Within DFT-r2SCAN, a free-standing (111) nanofilm (thickness 0.89 nm) of iridium [#225] (thickness 4 ML, temperature 300 K, current direction [10-1]) (remark: not checked against measurements) is found to have a conductance per unit width in the ballistic limit of 19.5 G₀/nm, a ballistic conductance per unit cross-sectional area of 1.69 ×10¹⁵ S/m², a ballistic conductance per unit area relative to bulk of 0.845 and a (σ/τ)/(σ/τ)_bulk at equal constant τ of 0.660.